{"formula": "tetragonal Sr2HfZrO6", "sg": "I4/m, #87", "xc": "GGA-PBEsol", "remark": "doubtful: the cell and its end members may not have kept one structure", "enthalpy of mixing ΔH_mix from the I4/mcm end members SrHfO3 and SrZrO3 [meV atom⁻¹]": 0.159}